Computed values

ilmenite-type NaMnCl3, (11-20) in-plane biaxial strain of -3% / SevenNet-l3i5 (machine-learned potential) (remark: without LO-TO splitting) / maximum zone-center phonon frequency (no LO-TO splitting) 245 1/cm
MgO (Fm-3m), -1% uniaxial strain along [001] / GGA-PBEsol / strain-induced change in total energy 0.767 meV atom⁻¹ / uniaxial tensile stress (negative in compression) -2.645 GPa
SrBaSeTe (R3m) / v2-sregTM / directional harmonic mean hole mass ⟨1/mh*⟩⁻¹ 0.487 m0
VAlC2 (P3m1) / r2SCAN meta-GGA / basal-plane ρλ 19.75 10⁻¹⁶ Ω m² / ρλ along the c-axis 20.95 10⁻¹⁶ Ω m²